Task: estimate the DSH result for orthorhombic TiGeO<sub>4</sub> in Cmmm (-1.5% uniaxial strain along [001]).
Answer: calculated smallest direct gap 3.789 eV

Q: What does HSE give for AlInO3 in P63/mmc?
A: The lowest optical phonon at the zone centre (negative if imaginary) is -158.8 cm⁻¹.

Task: estimate the PET-OMAD-S (machine-learned potential) result for half-Heusler HfPtGe in F-43m.
Answer: volume 19.0 Å³/atom

Q: What does HSE give for tetragonal PbHg<sub>3</sub>S<sub>4</sub> in I-42m?
A: The calculated band gap is 1.63 eV.

Q: What does OFR2 give for monoclinic Ru<sub>2</sub>Ti<sub>2</sub>CN in Pm?
A: The density of states within about 0.2 eV of the Fermi level is 0.660 states/eV per atom.

Q: What does r²SCAN give for tetragonal Al<sub>3</sub>As<sub>2</sub>Sb in I-4m2?
A: The formation energy is -0.47 eV/atom.

Q: What does SCAN+rVV10 give for CdHfN2 in R-3m (-1.6% biaxial strain in the (0001) plane)?
A: The calculated smallest direct gap is 2.465 eV.

Task: estimate the GGA-PBEsol result for powellite (calcium molybdenum oxide) (+3% uniaxial strain along [110], other dimensions held).
Answer: energy relative to the unstrained cell 4.631 meV/atom and uniaxial stress, positive in tension 3.632 GPa

Q: What does LDA give for monoclinic CoNi<sub>2</sub>Fe<sub>3</sub> in C2/m?
A: The magnetic moment is 1.55 μB/atom.

Q: What does LDA (VWN) give for tetragonal Ti<sub>3</sub>MoNi<sub>2</sub> in P4/mmm?
A: The density of states within about 0.4 eV of the Fermi level is 1.109 states/eV per atom.

Q: What does r²SCAN give for rhombohedral Pb<sub>4</sub>ZnS<sub>4</sub>Se in R3m (remark: without LO-TO splitting)?
A: The highest zone-center phonon is 289 cm-1.

Task: estimate the GAM result for trigonal SrCa<sub>2</sub>Se<sub>3</sub> in P-3m1.
Answer: elastic Debye temperature 289.6 K

Q: What does r2SCAN0 give for ZnGa2GeO6 in P-3m1?
A: The calculated band gap is 2.35 eV.

Q: What does r2SCAN+D3(BJ) give for monoclinic YInSe<sub>3</sub> in Cm?
A: The lattice constant a is 7.177 Å, the lattice constant b is 4.145 Å, the lattice constant c is 9.668 Å, the density is 5.088 g/cm³, the mean distance to the nearest neighbour is 2.650 Å and the mean distance from Se to its nearest neighbour is 2.649 Å.

Task: estimate the MACE-MPA-0 (machine-learned potential) result for rhombohedral Au<sub>2</sub>AgGa in R-3m.
Answer: lowest optical phonon at the zone centre (negative if imaginary) 39.64 cm⁻¹

Q: What does GGA-PBEsol give for tetragonal Ti<sub>3</sub>AgGa<sub>2</sub> in P4/mmm?
A: The volume is 15.5 Å³/atom.